Within DFT-PBEsol, a slab cut parallel to the (110) plane of MnAl4 intermetallic (~9 Å slab cut parallel to the {210} planes of the cubic parent structure) is found to have a magnetic moment of 0.4 μB per atom.
The point defect Sn_i× in Sr2Pd3InSn4 intermetallic [P-4m2] (30 atoms per supercell, pure elements as reference) was studied in hybrid DFT (HSE06) (remark: doubtful: it includes the strain energy of another functional's geometry), where its formation energy equals 0.9 eV.
The point defect Ga_Mo in wolframite-type MgMoO4 (1 out of 4) was studied in DFT (r2SCAN), where its substitution energy equals 7.4 eV.
Y2GeMoO8 [I-4] was studied in optB88-vdW (remark: doubtful: it includes the strain energy of another functional's geometry), where its formation energy equals -3.0 eV per atom.